{"compound": "CsCdNpTe3", "space_group": "Cmcm", "method": "r2SCAN+rVV10", "electron band mass [m0]": 2.60}
{"compound": "BaLaAgTeSe2", "space_group": "Cmcm", "method": "r2SCAN+rVV10", "electron band mass [m0]": 0.83}
{"compound": "Bi2TiO5", "space_group": "Cmc21", "method": "r²SCAN", "electron band mass [m0]": 0.59}
{"compound": "Fr3LaSb2O6", "space_group": "P-3m1", "method": "r²SCAN", "electron band mass [m0]": 2.10}
{"compound": "Cm5Nb2O12", "space_group": "C2/m", "method": "r²SCAN", "electron band mass [m0]": 2.20}
{"compound": "full-Heusler Ba2AuSb", "method": "r2SCAN+rVV10", "electron band mass [m0]": 0.20}
{"compound": "CaSiO3", "space_group": "C2/c", "method": "r²SCAN", "electron band mass [m0]": 0.48}
{"compound": "Sr2AgGaF8 (strontium silver gallium fluoride)", "space_group": "C2/m", "method": "r²SCAN", "electron band mass [m0]": 0.67}
{"compound": "K3MnCl6 (potassium manganese chloride)", "space_group": "P21/c", "method": "r2SCAN+U+rVV10", "electron band mass [m0]": 14.00}
{"compound": "SrMnO(BO3)", "space_group": "Pnma", "method": "r2SCAN+U", "electron band mass [m0]": 5.30}
{"compound": "InSnF3 (indium tin fluoride)", "space_group": "Cmcm", "method": "r2SCAN+rVV10", "electron band mass [m0]": 0.58}
{"compound": "AgHfO(PO4)", "space_group": "C2/c", "method": "r²SCAN", "electron band mass [m0]": 0.54}